PBE predicts that a neutral Mn-on-Ti antisite in MnTiO3 in R3c (40-atom cell, from the pure elements) has a formation energy of 4.2 eV.

PBE gives the Mo3TlTe3 (0001) surface in P63/m (t_film = 4.6 Å) a surface energy of 0.7 J/m2.